Simulation summary

According to DFT (r2SCAN), an O atom (bonded to 2 In, 1 Ga and 1 Zn; 2.87 Å from the defect) at an O vacancy holding two H (charge 0; as two H on metals; the missing O was bonded to 2 In and 2 Zn; nearest metals Zn at 1.8 Å, Zn at 2.0 Å, In at 2.2 Å, Ga at 3.4 Å and Ga at 3.5 Å) in amorphous phase of InGaZnO4 (270 K/ps quench) (remark: not checked against measurements; a learned potential made the glass; includes a lasting rearrangement of the glass; with the core hole its sign may differ) has an O 1s binding energy shift in the initial-state approximation, relative to the O mean in the pristine film of -0.10 eV and an initial-state O 1s core-level shift (CLS) from the same atom's binding energy in the pristine structure of -0.17 eV.